DFT results

[GGA-PBEsol] In3Ga2As2Sb3 (I-4m2), (100) surface, 4.4 Å film: conduction band minimum below the vacuum level = 4.22 eV